1. ordered Fe₂Te₀.₅Se₂.₅ [P1]: HSE06 computed least direct gap 1.35 eV
2. Nb₂Mg₃O₈ [Cmce]: HSE06 computed least direct gap 6.32 eV, density 4.12 g/cm³, energy above competing phases 40 meV/atom